With PET-OMat-S (machine-learned potential), we obtain for a substitutional Pt impurity at the Au site in AuGa in Pnma (substituted fraction x = 1/16) a substitution energy of -0.79 eV.
With r2SCAN, we obtain for a substitutional Li impurity at the Cd site in double perovskite Ba₂CdWO₆ in Fm-3m (substituted fraction x = 1/4) (remark: doubtful) a substitution energy of 0.36 eV.
Calculations on C substituting for N in Hf5Zr2N2 in C2/m (1 in 8) with HSE06 (remark: doubtful: it includes the strain energy of another functional's geometry) yield a substitution energy of 1.74 eV.
Calculations on a substitutional P impurity at the Se site in Ge₃SeTe₂ in P3m1 (substituted fraction x = 1/4) with vdW-DF-C09 (remark: doubtful: it includes the strain energy of another functional's geometry) yield a substitution energy of 1.10 eV.
Calculations on a substitutional Sn impurity at the Ge site (site 2 of 3) in Ca₂Pt₃NiGe₄ in C222 (substituted fraction x = 1/12) with r2SCAN yield a substitution energy of 0.22 eV.
Calculations on P substituting for N in Ga4NAs2Sb in I-4 (1 in 4) with optPBE-vdW (remark: doubtful: it includes the strain energy of another functional's geometry) yield a substitution energy of -0.56 eV.
With MACE-MPA-0 (machine-learned potential), we obtain for a substitutional As impurity at the Te site (site 1 of 4) in MgCd₇Te₈ in Fmm2 (substituted fraction x = 1/24) a substitution energy of 0.80 eV.
Calculations on a substitutional Ga impurity at the W site in tungsten hemiboride in I4/mcm (substituted fraction x = 1/16) with MACE-MPA-0 (machine-learned potential) yield a substitution energy of 1.02 eV.
Calculations on a substitutional Si impurity at the S site in platinous sulfide in P4₂/mmc (substituted fraction x = 1/16) with TPSS (remark: doubtful: it includes the strain energy of another functional's geometry) yield a substitution energy of 1.54 eV.
Calculations on In substituting for Sb in Hf3Ti7Ga3Sb3 in P-62m (1 in 6) with vdW-DF3-opt1 yield a substitution energy of 1.26 eV.
With vdW-DF2, we obtain for a substitutional Mn impurity at the Cr site (14-fold site) in V₄MoCr₃ in Pmmm (substituted fraction x = 1/12) (remark: doubtful: it includes the strain energy of another functional's geometry) a substitution energy of -0.47 eV.
With LDA, we obtain for Al substituting for Mg (6-fold site) in Mg3Nb6O11 in P-3m1 (1 in 6) (remark: doubtful: it includes the strain energy of another functional's geometry) a substitution energy of 0.27 eV.